Relaxed structures from a DFT study of Zr on Si's site next to a vacancy of Si in SiO2 (P3221)

They can include metastable forms and reference structures, such as a clean host or a free molecule. Learned potentials proposed many of the starting structures, and made any amorphous part.

A periodic cell (O96Si46Zr), relaxed in HSE06:
143
Lattice="-12.4556 4.3147 0 -2.4911 -12.9442 0 7.4733 4.3147 10.9336" pbc="T T T"
Si -6.184 -10.676 0.05
Si -6.126 -1.989 0.014
Si -8.726 2.221 0.077
Si -3.499 -6.279 0.217
O -12.212 -6.232 0.615
O -7.217 -6.126 0.657
O -9.766 -1.801 0.725
O -12.252 2.525 0.747
O -7.29 2.519 0.733
O -4.778 -10.384 0.78
O -4.749 -1.649 0.762
O -9.703 -6.925 1.039
O -12.237 -2.646 1.026
O -2.3 -2.43 1.04
O -2.276 -11.141 1.098
O -2.195 -5.98 1.132
O -7.227 -2.397 1.109
O -4.781 1.793 1.14
O -4.712 -6.783 1.163
O -9.796 1.81 1.236
Si -11.128 -6.644 1.73
Si -3.677 -10.882 1.849
Si -6.17 -6.558 1.804
Si -8.662 -2.262 1.806
Si -3.688 -2.221 1.825
Si -6.209 2.047 1.828
Si -11.212 2.183 1.911
Si -1.015 -6.682 2.04
O -9.018 -3.709 2.413
O -1.621 -8.134 2.465
O -11.597 -7.973 2.511
O -6.664 -7.925 2.505
O -4.237 -3.583 2.492
O -6.736 0.678 2.492
O -1.663 0.671 2.512
O 0.587 -3.457 2.737
O -10.972 -5.458 2.797
O -6.123 -5.375 2.899
O -6.052 3.194 2.946
O -3.534 -9.79 3.029
O -3.488 -1.153 3.013
O -8.601 -1.134 2.982
O 1.385 -0.98 3.001
O -0.488 -5.929 3.353
Si -9.986 -4.404 3.504
Si -7.536 -8.691 3.625
Si -5.192 -4.269 3.606
Si -7.63 -0.011 3.642
Si -2.567 -8.655 3.653
Si -2.486 -0.086 3.666
Si -10.04 4.379 3.677
O 0.724 -3.478 4.141
O -10.875 -3.268 4.172
O -3.426 -7.439 4.273
O -6.134 -3.186 4.339
O -8.572 1.093 4.355
O 1.526 1.198 4.378
O -8.439 -7.658 4.452
O -3.368 0.928 4.541
O -9.106 -5.135 4.628
O -1.414 -0.87 4.597
O -4.037 3.482 4.614
O -4.274 -4.986 4.715
O -0.583 -3.478 4.727
O -6.617 -0.647 4.716
O -9.127 3.631 4.768
O -1.681 -9.277 4.85
Zr 0.892 -5.968 4.886
Si -3.78 -6.35 5.406
Si -8.666 -6.428 5.461
Si -6.255 -2.031 5.466
Si -3.596 2.211 5.488
Si -8.648 2.263 5.47
Si 1.332 2.311 5.529
Si -1.021 -2.06 5.585
O 2.557 -5.743 6.077
O -7.211 2.506 6.145
O -7.316 -6.06 6.244
O -4.826 -1.883 6.207
O -2.213 2.565 6.225
O -2.552 -5.931 6.345
O 2.726 2.571 6.272
O -4.901 -6.986 6.371
O -0.1 -6.675 6.368
O 0.255 -1.631 6.449
O -2.276 -2.546 6.459
O -7.418 -2.348 6.524
O 2.743 -2.479 6.601
O 0.265 1.794 6.62
O -4.716 1.85 6.587
O -7.273 6.081 6.551
Si -6.195 -6.623 7.245
Si -8.864 -1.971 7.182
Si -1.384 -6.483 7.298
Si -3.678 -2.291 7.257
Si -6.148 2.082 7.284
Si -1.156 2.053 7.324
Si 3.821 2.079 7.342
Si 1.396 -2.23 7.439
O 3.135 -7.669 7.921
O -1.835 -7.861 7.998
O 0.876 -3.65 8
O -6.61 0.722 7.997
O -1.62 0.653 7.965
O -4.166 4.974 7.99
O -4.089 -3.627 8.055
O 3.368 0.72 8.084
O -5.916 -5.484 8.341
O -3.493 -1.105 8.33
O -1.068 -5.4 8.447
O 3.822 -5.184 8.374
O -6.066 3.243 8.402
O 4.01 3.25 8.425
O -1.063 3.164 8.485
O 1.646 -1.186 8.633
Si 2.41 -8.521 9.075
Si -5.071 -4.36 9.106
Si -0.091 -4.318 9.115
Si -2.585 -0.006 9.076
Si -7.556 0.063 9.129
Si -5.109 4.319 9.12
Si -0.163 4.319 9.15
Si 2.535 0.006 9.267
O -1.019 -3.161 9.73
O -3.51 1.129 9.738
O -6.089 -3.323 9.795
O -6.015 5.461 9.803
O 1.439 -7.537 9.901
O 1.544 1.088 9.933
O -1.137 5.328 9.948
O 4.204 -3.096 10.015
O -6.628 -0.795 10.124
O 5.924 3.707 10.123
O -1.692 -0.687 10.233
O -4.2 3.611 10.248
O 0.89 3.652 10.167
O -4.203 -5.06 10.271
O 0.804 -5 10.266
O 3.53 -0.6 10.388
Si -6.189 -2.132 10.882
Si -1.168 -2.06 10.892
Si -3.695 2.227 10.908
Si 6.278 2.327 10.887

A periodic cell (O96Si46Zr, charge -1, net moment 1 μB), relaxed in HSE06:
143
Lattice="-12.4556 4.3147 0 -2.4911 -12.9442 0 7.4733 4.3147 10.9336" pbc="T T T"
Si -8.63 -6.398 0.033
Si -6.13 -1.994 0.048
Si -6.156 -10.777 0.084
Si -3.507 -6.264 0.173
O -12.207 -6.201 0.587
O -12.214 2.581 0.614
O -7.189 2.569 0.636
O -7.208 -6.136 0.736
O -9.738 -1.8 0.748
O -4.74 -10.586 0.823
O -4.739 -1.669 0.772
O -2.191 -5.957 1.048
O -12.239 -2.594 1.038
O -2.26 -2.369 1.031
O -9.715 -6.823 1.146
O -4.689 -6.794 1.142
O -7.212 -2.476 1.127
O -9.691 1.841 1.077
O -2.22 -11.165 1.172
O -4.752 1.747 1.198
Si -11.119 2.187 1.7
Si -6.116 -6.56 1.841
Si -11.171 -6.544 1.775
Si -8.643 -2.288 1.836
Si -3.65 -2.187 1.832
Si -6.192 2.103 1.813
Si -3.63 -10.966 1.929
Si -1.055 -6.65 2.016
O 0.732 -3.596 2.346
O -1.685 -8.105 2.411
O -9.028 -3.721 2.446
O -11.637 -7.887 2.545
O -4.166 -3.55 2.524
O -6.789 0.785 2.5
O -6.55 -7.937 2.559
O -1.484 0.595 2.681
O -11.105 -5.321 2.806
O -6.024 -5.376 2.93
O 1.456 -1.077 2.888
O -6.066 3.31 2.873
O -3.56 -9.785 3.027
O -8.517 -1.137 2.972
O -3.475 -1.076 2.979
O -0.641 -5.865 3.326
O -10.901 0.309 3.279
Si -10.103 -4.273 3.543
Si -7.465 -8.716 3.632
Si -2.566 -8.659 3.633
Si -5.101 -4.261 3.639
Si -10.064 4.326 3.643
Si -7.6 0.005 3.65
Si -2.316 -0.274 3.763
O -10.887 -3.036 4.12
O -3.398 -7.479 4.351
O -6.069 -3.216 4.393
O 1.417 1.056 4.374
O -8.249 -7.642 4.532
O -1.337 -1.346 4.465
O -8.521 1.043 4.462
O -4.028 3.242 4.488
O -9.258 -5.154 4.62
O -6.516 -0.645 4.642
O -4.144 -4.979 4.715
O -9.126 3.586 4.718
O -1.63 -9.345 4.751
O -3.073 0.732 4.777
Zr 0.728 -5.664 4.874
O -0.264 -3.807 5.231
Si -3.798 -6.369 5.45
Si -8.702 -6.397 5.457
Si -6.252 -2.01 5.462
Si -3.557 2.089 5.506
Si 1.286 2.236 5.471
Si -8.681 2.252 5.511
Si -0.944 -2.426 5.641
O 2.457 -5.635 6.095
O -5.081 -6.932 6.247
O -7.26 2.53 6.216
O 2.686 2.459 6.206
O -0.179 -6.653 6.285
O -4.861 -1.818 6.251
O -2.3 2.649 6.343
O -7.454 -5.911 6.351
O -7.497 -2.277 6.442
O -2.327 -2.618 6.485
O -4.765 1.752 6.518
O -7.316 5.99 6.487
O -2.692 -6.05 6.558
O 2.671 -2.432 6.618
O 0.127 -1.633 6.592
O 0.188 1.803 6.56
Si -8.947 -1.917 7.128
Si -6.285 -6.57 7.239
Si -1.355 -6.516 7.327
Si -3.689 -2.279 7.254
Si -6.155 2.028 7.279
Si 3.794 2.03 7.283
Si -1.18 2.078 7.35
Si 1.328 -2.221 7.487
O 3.075 -7.635 7.865
O -4.234 4.996 7.945
O -1.638 -7.952 8.025
O -4.186 -3.604 8.016
O -6.615 0.664 7.988
O -1.631 0.684 8.002
O 3.366 0.698 8.078
O 0.911 -3.629 8.154
O 3.984 3.247 8.315
O -5.915 -5.518 8.396
O 3.788 -5.195 8.373
O -3.481 -1.118 8.357
O -6.005 3.157 8.421
O -1.015 -5.445 8.493
O -0.992 3.174 8.51
O 1.613 -1.163 8.671
Si 2.381 -8.537 8.994
Si -5.098 -4.334 9.104
Si -7.591 0.048 9.12
Si -2.559 -0.035 9.101
Si -5.087 4.281 9.108
Si -0.075 4.326 9.146
Si -0.059 -4.368 9.203
Si 2.511 0.025 9.266
O -6.127 -3.326 9.822
O -3.484 1.075 9.809
O -6.027 5.379 9.824
O -1.044 5.443 9.793
O 1.417 -7.622 9.909
O -1.021 -3.28 9.902
O 1.541 1.149 9.895
O 4.178 -3.065 9.953
O 5.922 3.654 9.991
O -4.135 -4.961 10.236
O -6.705 -0.802 10.163
O -1.627 -0.741 10.211
O -4.114 3.601 10.201
O 0.865 -5.081 10.323
O 0.855 3.686 10.288
O 3.499 -0.565 10.399
Si 6.285 2.32 10.821
Si -6.203 -2.127 10.905
Si -3.665 2.224 10.929
Si -1.14 6.613 10.889

A periodic cell (O96Si46Zr), relaxed in DD-r2SCAN (41.7% exact exchange):
143
Lattice="-12.2604 4.2471 0 -2.4521 -12.7414 0 7.3562 4.2471 10.7833" pbc="T T T"
Si -6.086 -10.463 0.046
Si -8.598 2.224 0.066
Si -3.463 -6.14 0.206
O -11.991 -6.096 0.591
O -7.081 -6.013 0.61
O -4.665 -10.198 0.728
O -9.581 -1.788 0.666
O -4.64 -1.632 0.683
O -12.035 2.482 0.708
O -7.145 2.484 0.668
O -9.525 -6.818 1.035
O -2.204 -10.966 1.122
O -2.143 -5.863 1.073
O -12.016 -2.604 1.06
O -7.077 -2.355 1.128
O -2.235 -2.397 1.071
O -4.624 -6.676 1.178
O -9.612 1.795 1.249
O -4.671 1.789 1.162
Si -10.948 -6.557 1.709
Si -3.621 -10.725 1.82
Si -6.088 -6.476 1.775
Si -8.524 -2.249 1.775
Si -3.648 -2.21 1.788
Si -6.119 1.999 1.792
Si -11.035 2.136 1.887
Si -1.019 -6.574 2.017
O -8.885 -3.693 2.35
O -1.653 -8.007 2.412
O -11.46 -7.891 2.428
O -6.611 -7.843 2.423
O -4.221 -3.56 2.426
O -6.666 0.63 2.404
O -1.681 0.625 2.423
O 0.575 -3.433 2.691
O -10.795 -5.435 2.824
O -6.075 -5.335 2.898
O -6.015 3.106 2.939
O -3.513 -9.673 3.023
O -3.503 -1.156 2.982
O -8.511 -1.139 2.954
O 1.321 -0.995 3
O -0.559 -5.828 3.34
Si -9.845 -4.328 3.468
Si -7.483 -8.545 3.568
Si -2.578 -8.509 3.609
Si -5.164 -4.204 3.559
Si -2.497 -0.087 3.594
Si -7.554 -0.002 3.575
Si -9.924 4.323 3.623
O -10.738 -3.169 4.043
O 0.72 -3.45 4.072
O -3.451 -7.302 4.193
O -6.09 -3.097 4.244
O -8.472 1.133 4.242
O -8.386 -7.473 4.321
O 1.457 1.231 4.271
O -3.347 0.964 4.43
O -1.436 -0.857 4.527
O -8.979 -4.972 4.639
O -4.04 3.49 4.603
O -4.258 -4.871 4.693
O -0.557 -3.435 4.659
O -6.559 -0.591 4.673
O -9.018 3.631 4.74
O -1.683 -9.076 4.812
Zr 0.862 -5.83 4.826
Si -3.704 -6.218 5.342
Si -8.515 -6.291 5.387
Si -6.163 -1.97 5.385
Si -3.544 2.211 5.411
Si -8.506 2.261 5.384
Si 1.315 2.31 5.446
Si -0.997 -2.024 5.498
O -9.7 -1.376 5.954
O -7.058 2.479 6.012
O -7.113 -6.002 6.078
O -4.718 -1.839 6.067
O -2.143 2.546 6.094
O 2.734 2.527 6.126
O -2.403 -5.817 6.157
O 0.292 -1.589 6.311
O -4.717 -6.839 6.413
O -0.007 -6.59 6.359
O -2.21 -2.521 6.399
O 2.745 -2.44 6.54
O -7.27 -2.302 6.479
O -4.606 1.816 6.54
O -7.091 6.012 6.528
O 0.297 1.784 6.563
Si -3.627 -2.284 7.143
Si -8.731 -1.95 7.082
Si -6.082 -6.537 7.168
Si -1.338 -6.4 7.192
Si -6.053 2.031 7.179
Si -1.14 2.011 7.216
Si 3.77 2.035 7.239
Si 1.38 -2.208 7.327
O -1.864 -7.764 7.835
O 3.048 -7.584 7.768
O 0.822 -3.621 7.834
O -1.649 0.614 7.8
O -6.554 0.674 7.842
O -4.083 -3.626 7.878
O 3.286 0.675 7.931
O -4.131 4.854 7.851
O -3.476 -1.14 8.25
O -5.918 -5.422 8.297
O 3.715 -5.139 8.302
O -6.01 3.154 8.32
O 3.891 3.176 8.347
O -1.095 -5.344 8.37
O -1.089 3.078 8.404
O 1.583 -1.196 8.539
Si 2.326 -8.378 8.947
Si -2.592 -0.003 8.938
Si -5.049 -4.277 8.98
Si -0.129 -4.236 8.978
Si -7.485 0.079 9.004
Si -5.069 4.25 8.997
Si -0.217 4.266 9.014
Si 2.446 0.021 9.127
O -1.035 -3.052 9.539
O -6.019 -3.189 9.622
O -3.512 1.141 9.563
O -5.962 5.411 9.634
O 1.375 -7.358 9.725
O 1.456 1.128 9.723
O 4.083 -2.977 9.818
O -1.182 5.303 9.758
O -6.566 -0.706 10.047
O 5.787 3.688 10.016
O -1.698 -0.622 10.113
O -4.174 3.588 10.147
O 0.823 3.66 10.063
O -4.18 -4.919 10.162
O 0.759 -4.858 10.153
O 3.413 -0.526 10.283
Si -6.089 -2.048 10.744
Si -1.153 -1.992 10.727
Si 6.171 2.311 10.74
Si -3.647 2.204 10.756
Si 1.313 2.323 10.778

A periodic cell (O96Si46Zr, charge -1, net moment 1 μB), relaxed in DD-r2SCAN (41.7% exact exchange):
143
Lattice="-12.2604 4.2471 0 -2.4521 -12.7414 0 7.3562 4.2471 10.7833" pbc="T T T"
Si -8.525 -6.272 0.013
Si -6.05 -1.923 0.014
Si -6.076 -10.556 0.08
Si -3.474 -6.128 0.169
O -12 -6.082 0.552
O -7.061 2.516 0.577
O -12.021 2.567 0.575
O -7.092 -6.036 0.669
O -9.568 -1.772 0.69
O -4.641 -1.637 0.691
O -4.644 -10.393 0.762
O -2.145 -5.857 1.01
O -2.212 -2.346 1.045
O -9.555 -6.744 1.143
O -12.023 -2.551 1.069
O -7.076 -2.429 1.119
O -9.536 1.835 1.09
O -2.166 -10.995 1.176
O -4.615 -6.677 1.155
O -4.655 1.729 1.216
Si -11.011 -6.482 1.744
Si -10.976 2.135 1.678
Si -6.058 -6.48 1.801
Si -8.515 -2.278 1.792
Si -3.623 -2.187 1.785
Si -6.117 2.032 1.772
Si -3.587 -10.814 1.888
Si -1.056 -6.56 1.999
O 0.676 -3.582 2.254
O -1.697 -8.008 2.353
O -8.916 -3.715 2.35
O -4.177 -3.545 2.427
O -6.721 0.702 2.398
O -6.523 -7.858 2.467
O -11.526 -7.824 2.453
O -1.528 0.539 2.575
O -10.948 -5.314 2.817
O -6.015 -5.335 2.916
O 1.371 -1.118 2.904
O -6.045 3.196 2.865
O -3.538 -9.678 3.016
O -8.423 -1.17 2.956
O -3.491 -1.116 2.958
O -10.749 0.22 3.137
O -0.703 -5.807 3.331
Si -9.954 -4.232 3.479
Si -7.413 -8.6 3.569
Si -2.576 -8.522 3.58
Si -5.105 -4.195 3.569
Si -7.538 0.007 3.583
Si -9.977 4.258 3.593
Si -2.328 -0.296 3.687
O -10.734 -2.992 4.01
O -3.422 -7.328 4.226
O -6.044 -3.107 4.265
O -8.445 1.1 4.312
O 1.321 1.09 4.264
O -8.19 -7.515 4.435
O -1.342 -1.34 4.389
O -4.004 3.21 4.444
O -9.098 -5.031 4.584
O -6.484 -0.571 4.629
O -1.657 -9.144 4.733
O -4.174 -4.865 4.679
O -3.051 0.723 4.687
O -9.045 3.596 4.706
Zr 0.725 -5.589 4.822
O -0.226 -3.746 5.146
Si -8.529 -6.273 5.385
Si -3.708 -6.232 5.359
Si -6.162 -1.95 5.378
Si -3.493 2.068 5.431
Si -8.548 2.249 5.418
Si 1.265 2.23 5.394
Si -0.91 -2.383 5.556
O 2.494 -5.518 5.948
O 2.707 2.402 6.033
O -4.74 -1.79 6.087
O -7.104 2.491 6.059
O -7.208 -5.836 6.167
O -2.205 2.614 6.201
O -4.847 -6.822 6.316
O -0.026 -6.594 6.314
O -2.485 -5.89 6.299
O -2.249 -2.59 6.439
O -7.333 -2.252 6.415
O 0.173 -1.585 6.46
O -4.646 1.733 6.488
O 0.247 1.789 6.543
O -7.114 5.961 6.49
O 2.681 -2.407 6.564
Si -8.801 -1.902 7.025
Si -3.639 -2.279 7.137
Si -6.147 -6.495 7.161
Si -1.296 -6.438 7.214
Si -6.067 1.984 7.17
Si 3.74 1.996 7.177
Si -1.159 2.023 7.254
Si 1.32 -2.202 7.383
O 2.978 -7.55 7.701
O -1.726 -7.854 7.84
O -4.189 -3.61 7.829
O -6.571 0.628 7.834
O -1.668 0.63 7.834
O -4.208 4.87 7.787
O 3.289 0.656 7.92
O 0.856 -3.605 7.997
O 3.831 3.187 8.236
O 3.677 -5.15 8.298
O -3.485 -1.156 8.273
O -5.974 3.083 8.331
O -5.903 -5.473 8.363
O -1.041 -5.406 8.419
O -1.042 3.072 8.451
O 1.567 -1.178 8.586
Si 2.271 -8.382 8.858
Si -5.074 -4.259 8.976
Si -2.587 -0.035 8.961
Si -7.526 0.064 8.994
Si -5.062 4.22 8.972
Si -0.152 4.268 9.01
Si -0.111 -4.287 9.07
Si 2.435 0.04 9.126
O -6.068 -3.206 9.641
O -3.498 1.099 9.621
O -5.977 5.35 9.636
O -1.105 5.4 9.617
O 1.33 -7.415 9.717
O -1.069 -3.169 9.688
O 1.467 1.185 9.687
O 4.055 -2.959 9.772
O 5.754 3.65 9.886
O -4.106 -4.825 10.119
O -6.641 -0.722 10.069
O -1.67 -0.676 10.104
O -4.107 3.585 10.09
O 0.792 -4.923 10.234
O 0.796 3.692 10.157
O 3.401 -0.494 10.288
Si 6.162 2.316 10.667
Si -1.147 6.541 10.731
Si -6.116 -2.053 10.753
Si -3.628 2.21 10.77

A periodic cell (O96Si46Zr, charge -1, net moment 1 μB), relaxed in r2SCAN:
143
Lattice="-12.2978 4.2601 0 -2.4596 -12.7802 0 7.3787 4.2601 10.8319" pbc="T T T"
Si -8.551 -6.276 0.001
Si -6.064 -1.923 0.003
Si -6.089 -10.556 0.074
Si -3.489 -6.14 0.167
O -12.011 -6.082 0.544
O -7.095 -6.037 0.64
O -7.056 2.526 0.556
O -12.03 2.583 0.563
O -4.628 -10.387 0.729
O -9.575 -1.769 0.672
O -4.622 -1.651 0.653
O -2.134 -5.868 0.993
O -12.038 -2.582 1.096
O -7.071 -2.442 1.142
O -2.186 -2.37 1.091
O -9.538 1.831 1.126
O -2.149 -11.037 1.199
O -9.559 -6.792 1.154
O -4.616 -6.713 1.18
O -4.636 1.739 1.243
Si -11.003 2.125 1.697
Si -11.034 -6.527 1.752
Si -6.084 -6.511 1.803
Si -8.535 -2.294 1.798
Si -3.635 -2.215 1.791
Si -6.127 2.019 1.775
Si -3.598 -10.85 1.886
Si -1.062 -6.591 2.012
O -11.635 0.627 2.235
O -1.716 -8.057 2.349
O -8.941 -3.754 2.341
O -11.571 -7.895 2.43
O -6.573 -7.909 2.447
O -4.195 -3.594 2.42
O -6.731 0.657 2.371
O -1.562 0.517 2.538
O -10.975 -5.381 2.869
O -6.067 -5.373 2.949
O -6.097 3.17 2.907
O -8.467 -1.189 2.989
O -3.551 -1.135 2.982
O 1.348 -1.15 2.952
O -3.571 -9.732 3.054
O -10.797 0.221 3.194
O -0.739 -5.833 3.366
Si -9.982 -4.255 3.497
Si -7.47 -8.624 3.584
Si -2.602 -8.552 3.6
Si -5.14 -4.217 3.586
Si -7.563 0.007 3.593
Si -10.021 4.266 3.61
Si -2.366 -0.295 3.687
O -10.791 -3.007 4.001
O -3.474 -7.344 4.224
O -6.089 -3.101 4.257
O -8.469 1.139 4.294
O 1.307 1.116 4.258
O -8.279 -7.519 4.419
O -1.361 -1.332 4.402
O -4.027 3.27 4.502
O -9.106 -4.996 4.646
O -4.21 -4.864 4.731
O -6.505 -0.546 4.673
O -3.088 0.746 4.683
O -1.669 -9.143 4.782
Zr 0.735 -5.611 4.842
O -9.074 3.643 4.755
O -0.226 -3.756 5.16
Si -8.54 -6.275 5.415
Si -3.705 -6.246 5.389
Si -6.171 -1.95 5.4
Si 1.281 2.248 5.419
Si -8.555 2.272 5.438
Si -3.497 2.096 5.463
Si -0.902 -2.373 5.577
O 2.538 -5.537 5.949
O 2.753 2.422 6.031
O -7.165 -5.87 6.149
O -4.718 -1.791 6.083
O -7.088 2.522 6.064
O -2.172 2.637 6.206
O -2.427 -5.885 6.271
O -4.79 -6.86 6.418
O 0.035 -6.634 6.383
O -2.222 -2.596 6.507
O -7.319 -2.281 6.475
O 0.215 -1.56 6.454
O 2.732 -2.432 6.611
O -4.627 1.739 6.56
O 0.287 1.78 6.602
O -7.092 6 6.568
Si -8.816 -1.927 7.056
Si -6.144 -6.533 7.206
Si -1.279 -6.468 7.241
Si -3.646 -2.297 7.174
Si -6.079 1.988 7.21
Si 3.76 2.003 7.216
Si -1.149 2.014 7.288
Si 1.342 -2.216 7.405
O 2.987 -7.611 7.711
O -1.753 -7.899 7.845
O -4.21 -3.656 7.837
O -6.603 0.607 7.845
O -1.685 0.601 7.839
O -4.223 4.853 7.809
O 3.297 0.632 7.932
O 0.855 -3.641 7.994
O -3.532 -1.177 8.34
O 3.804 3.186 8.31
O -5.961 -5.503 8.433
O 3.67 -5.196 8.36
O -6.021 3.078 8.404
O -1.067 -5.436 8.476
O -1.062 3.053 8.517
O 1.559 -1.203 8.642
Si 2.26 -8.402 8.904
Si -5.104 -4.272 9.017
Si -2.617 -0.029 8.999
Si -7.563 0.064 9.034
Si -5.094 4.237 9.022
Si -0.167 4.28 9.048
Si -0.126 -4.29 9.097
Si 2.43 0.04 9.161
O -3.538 1.132 9.633
O -1.137 5.425 9.645
O 1.307 -7.398 9.733
O -6.101 -3.188 9.663
O -1.097 -3.142 9.683
O 1.439 1.199 9.696
O -6.023 5.391 9.66
O 4.034 -2.951 9.788
O 5.755 3.694 9.969
O -6.658 -0.685 10.141
O -4.124 -4.818 10.182
O -1.692 -0.64 10.174
O -4.133 3.63 10.172
O 0.803 3.732 10.214
O 0.782 -4.89 10.299
O 3.4 -0.468 10.353
Si 6.183 2.336 10.727
Si -6.125 -2.041 10.805
Si -3.641 2.227 10.823
Si -1.147 6.566 10.781
